DFT results

When La₃SbO₄Cl₄ (space group No. 99) is calculated with r²SCAN+D3, the enthalpy of formation is -3.0 eV/atom.

When Mg₃Ru (space group No. 221) is calculated with r²SCAN, the enthalpy of formation is 0.0 eV/atom.

We ran PBE on MgV₃Ni₂B₄ (space group No. 47) and found that its ρ_calc is 5.56 g/cc, its formation energy with respect to competing phases is 102 meV atom⁻¹, its cohesion energy is 5.77 eV/atom and its N(E_F) is 0.78 per eV per atom.

When KFeO3 (space group Fd-3m) is calculated with PBE, the enthalpy of formation is -1.2 eV/atom.

We ran r²SCAN+U on CuMg₃Ni₂O₆ (space group No. 12) and found that its atomic volume is 9 Å3/atom.

When U₂Os₂Ir (space group No. 63) is calculated with r²SCAN, the enthalpy of formation is -0.2 eV/atom.

When RbAg₂PO₄ (space group No. 121) is calculated with HSE06, the magnetization M is 0.0 μ_B/atom.

When Ba₃Nb₄O₁₂ (space group No. 123) is calculated with r²SCAN, the ρ_calc is 6.09 g/cc, the formation energy with respect to competing phases is 9 meV atom⁻¹, the cohesion energy is 6.58 eV/atom and the N(E_F) is 0.21 per eV per atom.

We ran PBE on Li₇SbS₂ (space group No. 109) and found that its enthalpy of formation is -1.0 eV/atom.

When RaPtBi (space group P-6m2) is calculated with r²SCAN+rVV10, the atomic volume is 32 Å3/atom.

When iron(II) oxide (FeO) (space group No. 131) is calculated with r²SCANh, the magnetization M is 0.0 μ_B/atom.

We ran HSE06 on TlCu2VS4 (space group P2) and found that its calculated band-gap energy is 2.0 eV.